Ti4VIn3 [P4/mmm]
functional: r2SCAN meta-GGA
formation enthalpy: -0.19 eV per atom

ZrRhSi [Pnma]
functional: r2SCAN meta-GGA
formation enthalpy: -1.16 eV per atom

Fe2Rh5Pt5 [C2/m]
functional: r2SCAN meta-GGA
formation enthalpy: -0.16 eV per atom

Ti4Mo2Si3C3 [C2/c]
functional: r2SCAN meta-GGA
formation enthalpy: -0.67 eV per atom

Ti8AlSb2 [C2/m]
functional: r2SCAN meta-GGA
formation enthalpy: -0.35 eV per atom

V3Mo7 [C2/m]
functional: r2SCAN meta-GGA
formation enthalpy: -0.11 eV per atom

ZrTaC2 [P4/mmm]
functional: r2SCAN meta-GGA
formation enthalpy: -0.85 eV per atom

AuSb3Se3 [P2_1/m]
functional: r2SCAN+rVV10
formation enthalpy: -0.16 eV per atom

Nb4PdIn [Cmmm]
functional: r2SCAN meta-GGA
formation enthalpy: -0.22 eV per atom

Y2Zn2Sn [Cmmm]
functional: r2SCAN meta-GGA
formation enthalpy: -0.57 eV per atom

La8RuIn2 [C2/m]
functional: r2SCAN meta-GGA
formation enthalpy: -0.36 eV per atom

LiMnSc4S8 [Cm]
functional: r2SCAN meta-GGA
formation enthalpy: -1.84 eV per atom

Fe3Pd3Pt2 [Cmmm]
functional: r2SCAN meta-GGA
formation enthalpy: -0.22 eV per atom

BaLaBiCuO5 [P4mm]
functional: r2SCAN meta-GGA
formation enthalpy: -2.17 eV per atom

LiMgPtAl [F-43m]
functional: r2SCAN meta-GGA
formation enthalpy: -0.78 eV per atom

C11H9F2N5OS [P-1]
functional: r2SCAN+rVV10
formation enthalpy: -0.18 eV per atom

CaRhTeO6 [P-31c]
functional: r2SCAN meta-GGA
formation enthalpy: -1.61 eV per atom

Zr2FeRh [P4/mmm]
functional: r2SCAN meta-GGA
formation enthalpy: -0.45 eV per atom

Co4Sb3As [Pmm2]
functional: r2SCAN meta-GGA
formation enthalpy: -0.03 eV per atom

NaLi2CeSb2 [P-3m1]
functional: r2SCAN meta-GGA
formation enthalpy: -0.97 eV per atom

BaZrZnAs3 [P2_1/m]
functional: r2SCAN+rVV10
formation enthalpy: -0.96 eV per atom

AgRuO4 [I-4]
functional: r2SCAN meta-GGA
formation enthalpy: -0.58 eV per atom

Ba2P6O17 [P2_1]
functional: r2SCAN meta-GGA
formation enthalpy: -2.57 eV per atom

Na2Mg(SO4)2·16H2O [P-1]
functional: r2SCAN+rVV10
formation enthalpy: -1.29 eV per atom